DFT results

RbC2O4F (P4/mbm) by r2SCAN => magnetization M 0.00 μ_B/atom